{"compound": "intermetallic CuAl", "system": "film with its surfaces parallel to the (110) planes, with a thickness of about 10 Å", "method": "r²SCAN", "computed VBM–CBM gap [eV]": 0.00}
{"compound": "tungsten rhenium selenide (WReSe4)", "space_group": "Cm, monoclinic", "system": "nanosheet, 2 monolayers", "method": "PBE+rVV10L", "computed VBM–CBM gap [eV]": 0.00}
{"compound": "Ge4SnSiN8", "space_group": "R3m, rhombohedral", "method": "HSE06", "computed VBM–CBM gap [eV]": 2.67}
{"compound": "cadmium aluminum gallium telluride (CdAlGaTe4)", "space_group": "I-4, tetragonal", "method": "PBEsol0", "computed VBM–CBM gap [eV]": 2.54}